HfZrSi<sub>2</sub> (010) surface in Pmc2<sub>1</sub>, 5.3 Å film by PBE → average nearest-neighbor distance 2.568 Å, separation of the film's two opposite outermost atomic planes 4.220 Å, minimum nearest-neighbour distance 2.427 Å
In<sub>6</sub>AlGaSe<sub>8</sub> in P-42m by PBEsol → crystallographic density D<sub>x</sub> 5.753 g/cm^3, average nearest-neighbor distance 2.663 Å, lattice parameter a 7.929 Å, unit-cell edge length c 6.508 Å, average nearest-neighbor distance around Ga (CN = 4) 2.446 Å, average nearest-neighbor distance around Al (CN = 4) 2.428 Å
AuAg9In2 in P4/mmm by PBEsol → K<sub>0</sub> 113 GPa
MgHfTiO5 in C2/m, (100) surface, 10.0 Å film by SevenNet-l3i5+D3(BJ) (machine-learned potential) → surface energy σ 1.59 J/m²